Calculated properties

According to r2SCAN+U, Cu8Cr4Ge7O24 (No. 164) has a V/N of 10.3 Å^3/atom.